Calculations on FeRhPd2 (P4/mmm) (spins 120° spiral) with PBEsol (remark: doubtful) yield an energy difference E − E(ferromagnetic start) of 49.63 meV per Fe atom.
With LDA, we obtain for BaFeO2H (P4/mmm) (spins up-up-down) (remark: doubtful) an energy difference E − E(ferromagnetic start) of -61.75 meV per Fe atom.
Calculations on FeBi2 (I4/mcm) (spins up-up-down-down) with PBEsol (remark: doubtful) yield an energy difference E − E(ferromagnetic start) of 110.3 meV per Fe atom.
Calculations on triiron carbide (Fe3C) (R-3c) (spins up-up-down) with r2SCAN (remark: doubtful) yield an energy difference E − E(ferromagnetic start) of 127.8 meV per Fe atom.
With WC, we obtain for ordered Ba0.5Sr0.5FeO3 (P4/mmm) (spins 120° spiral) (remark: doubtful) an energy difference E − E(ferromagnetic start) of 35.52 meV per Fe atom.
With PBEsol, we obtain for CaFeTeO6 (P312) (spins 120° spiral) (remark: doubtful) an energy difference E − E(ferromagnetic start) of 5.520 meV per Fe atom.
With r2SCAN, we obtain for TiFeN (P4/nmm) (spins 90° spiral) (remark: doubtful) an energy difference E − E(ferromagnetic start) of 297.5 meV per Fe atom.
With r2SCAN, we obtain for triiron nitride (Fe3N) (P6322) (spins up-down-up-down) (remark: doubtful) an energy difference E − E(ferromagnetic start) of 165.8 meV per Fe atom.